DFT results

At the LDA level, Pb2SBr2 [R-3m] shows a ΔEf of -1.03 eV per atom. According to Vashishta (force field), SiO2 [P2_1/c] ((100) in-plane biaxial strain of -1.5%) (remark: doubtful: the cells may differ in a second way, such as a distortion that only some of them made, so their differences needn't come from the stated change) has a mean in-plane stress σ∥ (positive = tensile) of -0.543 GPa.